Crystal	Space group	Case	Functional	Result
(10-12)-oriented Cu1 Pb1 Y1 surface	P6_3mc	-	RPBE	adsorption energy of C by RPBE 2.26 eV
(1 2 1)-oriented Cu4 Er3 Si4 surface	Immm	-	RPBE	adsorption energy of C by RPBE 2.49 eV
(0 0 1)-oriented Mn1 Ni1 Zn1 surface	I4mm	-	RPBE	adsorption energy of C by RPBE 1.50 eV; adsorption energy of O by RPBE -0.16 eV; adsorption energy of C less that of O by RPBE 1.66 eV
(1 1 0)-oriented Ni4 Si1 Tb1 surface	Cmmm	-	RPBE	adsorption energy of C by RPBE 1.65 eV; adsorption energy of O by RPBE -1.92 eV; adsorption energy of C less that of O by RPBE 3.57 eV
(0 0 1)-oriented P6 Pb1 Pt4 surface	C2/c	-	RPBE	adsorption energy of C by RPBE 3.06 eV; adsorption energy of CH3 by RPBE -0.21 eV; adsorption energy of C less that of CH3 by RPBE 3.27 eV
HfPd3	Pm-3m	(111) surface	RPBE	adsorption energy of C by RPBE 3.82 eV; adsorption energy of O by RPBE -0.19 eV; adsorption energy of C less that of O by RPBE 4.02 eV
(0001)-oriented B2 La1 Pt6 surface	R-3m	-	RPBE	adsorption energy of C by RPBE 3.64 eV; adsorption energy of CH3 by RPBE 0.65 eV; adsorption energy of C less that of CH3 by RPBE 2.99 eV
ScHfNi2Pb2	P-4m2	(001) surface	RPBE	adsorption energy of C by RPBE 2.54 eV